HSE06 predicts that a niobium–strontium defect pair (Nb<sub>Hf</sub>–Sr<sub>Hf</sub>) in monoclinic HfO<sub>2</sub> in P2<sub>1</sub>/c (lowest formation energy configuration for each q) (remark: the pair may not be bound; the supercell may bias an open shell's anisotropy; not checked against measurements) has an algebraically smallest eigenvalue of P<sub>ij</sub>, the elastic dipole tensor, in the -3 charge state with E<sub>F</sub> at the valence-band edge (positive if the crystal expands) of 14.1 eV, an intermediate principal component of the defect elastic dipole in charge state -3, Fermi energy at the valence-band maximum, positive for a defect that expands the host of 20.1 eV and a maximum eigenvalue of the elastic dipole tensor P<sub>ij</sub> for q = -3 and E<sub>F</sub> = E<sub>VBM</sub> (positive = expansive) of 31.6 eV.
DD-r2SCAN gives an aluminum–vacancy defect pair (Al<sub>Si</sub>–V<sub>C</sub>) in 3C-SiC (lowest formation energy configuration for each q) (remark: not checked against measurements) a minimum principal component of the elastic dipole tensor for q = 0 (positive = expansive) of -2.8 eV, a second-largest principal component of the elastic dipole tensor for charge state 0 (positive if the defect expands the lattice) of -2.1 eV and a P<sub>1</sub> in the 0 charge state (elastic dipole principal values ordered P<sub>1</sub> ≥ P<sub>2</sub> ≥ P<sub>3</sub>, positive for dilatation of the crystal) of 11.4 eV.